Simulation summary

clean (110)-oriented GaP surface, reaction In(CH3)3(g) → In(CH3)2* + CH3* (dissociative adsorption; In(CH3)2 goes to the P atom and CH3 to the Ga atom) at two bonded surface atoms (bare Ga and bare P), simulation cell of area 1.25 nm²
functional: r2SCAN+rVV10
d(In–P) of the new bond in the product: 2.54 Å
d(C–Ga) of the new bond in the product: 1.98 Å

Ta(110) bearing 7.3 terrace F per nm², etch step *TaF3 + *F → TaF4(g) (the Ta is an adatom, and takes F from the terrace), cell area 1.23 nm²
functional: r2SCAN+rVV10
ΔZPE‡ (relative to the start of the reaction path): 0.00 eV

TiB2 in P6/mmm, Au migration by the vacancy mechanism, on Ti's site, paired with a vacancy of Ti
functional: PBEsol on r2SCAN geometries
remark: not checked against measurements; an upper bound; activation energies built on it missed their lab check
migration barrier within the (001) plane: 5.35 eV
upper-bound activation energy for migration in three dimensions: 8.97 eV
highest saddle-point energy for solute jumps, relative to the most stable solute–vacancy pair: 0.90 eV

amorphous In-Zn-O with In:Zn = 1:5, O atom (bonded to 2 In and 2 Zn; 3.90 Å from the defect) at interstitial H (charge +1; as a hydroxyl; nearest metals Zn at 2.4 Å, Zn at 2.4 Å, Zn at 2.5 Å, In at 2.7 Å and Zn at 2.7 Å)
functional: r²SCAN
remark: such values missed their lab check; a learned potential made the glass
¹⁷O C_Q: 4.73 MHz
asymmetry parameter η of the electric field gradient tensor: 0.55

amorphous oxide with a metal composition of In:Ga:Zn = 3:1:1, In atom (bonded to 6 O; 3.79 Å from the defect) at an O vacancy with one H 2.9 Å away (charge -1; as H on metal; the missing O was bonded to 2 In, 1 Ga and 1 Zn; the metals nearest to the vacant site are In at 1.4 Å, Ga at 1.7 Å, In at 2.5 Å, Zn at 2.5 Å and In at 3.6 Å)
functional: r²SCAN
remark: not checked against measurements; a learned potential made the glass; metals trap two of the electrons, and in HSE06 such forms are almost never as stable as charge +1; without the cell's charged background, about 0.2 eV higher per unit of positive charge; with the core hole its sign may differ
initial-state In 1s binding energy relative to the average for indium in the defect-free film: 0.45 eV
ΔE$_B$(In 1s, initial state) with respect to the same site in the defect-free cell: 0.07 eV

2H-tungsten disulfide, nearest-neighbor C$_{\mathrm{S}}$–C$_{\mathrm{S}}$ pair, 2H structure, lattice constants fixed to experiment, defect charge 0, point group D$_{3h}$
functional: GGA-PBEsol
length of the defect's C-C bond: 1.754 Å

a 5-atom W cluster on TiN(111), with a full layer of NH in the places of the next N
functional: r2SCAN+rVV10
remark: an idealized termination; this method missed its lab check; reactions weren't searched for, so a lower one may exist
energy of the configuration with broken surface bonds relative to the lowest-energy intact one: -7.43 eV

amorphous In-Ga-O with In:Ga = 3:1, Ga atom (bonded to 4 O; to 5 O without the defect; 3.54 Å from the defect) at interstitial H (charge +1; as a hydroxyl; nearest metals Ga at 2.4 Å, In at 2.6 Å, In at 2.7 Å, In at 2.8 Å and In at 3.1 Å)
functional: LAK on r2SCAN geometries
remark: such values missed their lab check; a learned potential made the glass; the sign means little, as η is near 1
quadrupole interaction constant C_Q of the ⁷¹Ga nucleus: 9.2 MHz

rutile GeO2 in P42/mnm, Sb on Ge's site next to a vacancy of Ge, charge -2, spin 1/2, about C1 symmetry, nucleus: Ge with 6 O at 1.85 to 1.91 Å, 1.91 Å from the atom with the most spin
functional: HSE06
remark: the isotropic part lacks core polarization
⁷³Ge principal hyperfine coupling constant of smallest magnitude: 11.4 MHz
⁷³Ge principal hyperfine coupling constant of intermediate magnitude: 11.8 MHz
germanium-73 hyperfine interaction along the principal axis of strongest coupling: 12.2 MHz

amorphous oxide with a metal composition of In:Ga:Zn = 2:1:3, O atom (bonded to 1 In and 3 Zn; 3.36 Å from the defect) at an O vacancy (charge +2; the missing O was bonded to 1 Ga and 3 Zn; nearest metals Zn at 2.2 Å, Ga at 2.2 Å, Zn at 2.2 Å, Zn at 2.6 Å and Ga at 3.2 Å)
functional: LAK on r2SCAN geometries
remark: such values missed their lab check; a learned potential made the glass; includes a lasting rearrangement of the glass
¹⁷O C_Q: -1.73 MHz

wurtzite GaN alloyed with Ca and Zr at 16.7% and 16.7% of the cation sites, respectively, (0001) film, ε$_{xx}$ = ε$_{yy}$ = +2%, single SQS cell (Ga$_{32}$Ca$_8$Zr$_8$N$_{48}$)
functional: r²SCAN
remark: not checked against measurements
clamped static relative permittivity perpendicular to the c axis: 12.28
ε$_{33}$^S (static): 15.64

c-indium oxide, Li$_{\mathrm{In}}$ center, C2 In site, +1 charge, spin-polarized with 1 unpaired electron(s)
functional: r²SCAN
remark: rough, as an atom is too loosely held to be harmonic
harmonic lithium–oxygen stretch constant for the 2 closest oxygen atoms: 1.2 eV/Å²
k$_{stretch}$(Li–O) for the 3rd–4th nearest O: -0.3 eV/Å²
Li–O stretching force constant for the 5th to 6th nearest O atoms: 0.4 eV/Å²

Al3Hf in I4/mmm, free-standing 1.88 nm thick (112) film, D022 structure, 8 atomic layers, 300 K, current along [1-10]
functional: RPBE on rescaled r2SCAN geometries
remark: not checked against measurements
ballistic conductance per width G/W at -0.2 eV relative to the Fermi level: 8.09 G₀/nm
ballistic conductance per width G/W at -0.1 eV relative to the Fermi level: 7.70 G₀/nm
ballistic conductance per width G/W at +0.1 eV relative to the Fermi level: 7.17 G₀/nm
ballistic conductance per width G/W at +0.2 eV relative to the Fermi level: 6.71 G₀/nm

substitutional N on an O site near the amorphous HfO$_2$/amorphous InGaZn$_4$O$_7$ interface, 0.5 Å deep in a-InGaZn$_4$O$_7$, measured from interface 1
functional: r²SCAN
remark: one site in one model; the glass itself may hold the carrier; the defect moves or rebonds away from this site; the same calculation in HSE06 missed its lab check
trap energy E$_T$ − E$_V$ for the +3/-1 transition, with respect to the a-InGaZn$_4$O$_7$ valence band: 0.96 eV

monoclinic HfO2 in P21/c, F on O's site next to Y on Hf's site, charge -1, spin 1/2, on the O site with 3 Hf at a mean 2.08 Å, about C1 symmetry, nucleus: Hf with 6 O at 2.07 to 2.27 Å and 1 F at 2.16 Å, with the most spin
functional: r2SCAN on HSE06 geometries
Voronoi spin population of the atom: 0.265 electrons

bare ZrN(100), ordered monolayer of the phosphonic acid C18H39O3P (R-PO(OH)2 → RPO3H* + ½ H2, R = octadecyl), 4.77 molecules per nm², 1 per cell
functional: rev-vdW-DF2
remark: this kind of calculation missed its lab check
film thickness from the topmost atom of the uncoated substrate to the topmost atom of the monolayer, ignoring hydrogen: 23.7 Å

aqueous-phase reaction in which ClO⁻ oxidizes the Ge-Ge bond of the germanium model cluster GeH(OH)$_2$-GeH$_3$, with 3 extra water molecules treated explicitly, 1 mol L⁻¹ etchant, oxidation via a multistep mechanism
functional: LC-ωPBE-D3(BJ)/SMD//B3LYP-D4
remark: this method missed its lab check; no saddle was found, so a constrained structure stands in for it; in ωB97M-V/SMD it lies below a neighboring minimum, so is no barrier from that side
activation free energy from the separated reactants to the first transition state (Ge–O bond formation) at 25 °C: 38.0 kJ mol⁻¹

3C-silicon carbide in F$\bar{4}$3m, Sc$_{\mathrm{Si}}$ center, charge-state-specific ground-state geometry
functional: r²SCAN
remark: not checked against measurements
principal value of the isotropic elastic dipole tensor, P, for q = -1 and E$_F$ = E$_{VBM}$ (positive = expansive): 14.1 eV

SiH$_4$* → SiH$_3$* + H* step on Si-terminated TaSi$_2$(10$\bar{1}$2) at a N(CH$_3$)$_2$ precoverage of 3.9 nm⁻², A = 1.53 nm²
functional: r2SCAN+rVV10//rev-vdW-DF2
remark: the same calculation in rev-vdW-DF2 missed its lab check on clean surfaces' barriers; the layer rearranges into a higher form than its reference, and a lower one may exist
forward activation barrier from the adsorbed reactant: 0.08 eV
transition-state energy referenced to the vapor-phase reactant: -0.28 eV
ΔE$_a$,app (covered − clean), with gas-phase reference states: 0.57 eV

the aqueous cleavage of the In-O bond of InCl2(H2O)-OIn(OH)2(H2O) (a cluster model of In2O3) by H2O2 (keeping its O-O bond), 3 further explicit waters, etchant at 1 mol/L, a path on which the metal first binds the new group
functional: ωB97M-V/SMD//B3LYP-D4
remark: this method missed its lab check; includes the metal's uptake of water; the metal may hold too few waters; forms with a further bridge, which can be much lower, were left out
product complex (PC) electronic energy relative to infinitely separated reactants: -100.4 kJ mol⁻¹

the reaction O2* → 2 O* on Ru(0001) precovered with 2.9 PF3 per nm², 1.02 nm² cell
functional: harmonic transition-state theory on optB88-vdW//rev-vdW-DF2
remark: the same calculation in rev-vdW-DF2 missed its lab check on clean surfaces' barriers; an adsorbed state may be short-lived; the saddle is mainly another motion than the bond's breaking
log10(k$_f$/s⁻¹) at 200 °C: 10.0
log10(k$_f$/s⁻¹) at 300 °C: 10.5
log10(k$_f$/s⁻¹) at 400 °C: 10.7

zinc-blende cadmium telluride, Sc$_{\mathrm{Cd}}$ center
functional: HSE06
remark: a further charge may be stable; this method missed its lab check
highest stable charge q: 1 e
lowest value of q among the stable charge states: 0.00 e

WSi2 in I4/mmm, Sb on W's site, rich limits set by the pure elements or spontaneous vacancies, ignoring other compounds
functional: RPBE on r2SCAN geometries
remark: not checked against measurements; may not be converged with the cell's size
Sb impurity formation energy in the W-rich limit, referenced to bulk Sb: 6.67 eV
Sb impurity formation energy in the Si-rich limit, referenced to bulk Sb: 5.76 eV

amorphous Ga$_2$O$_3$, Ga atom (bonded to 4 O at 1.85 to 1.88 Å), defect-free quenched configuration #6
functional: LAK on r2SCAN geometries
remark: such values missed their lab check; a learned potential made the glass
quadrupole interaction constant C_Q of the ⁷¹Ga nucleus: 8.2 MHz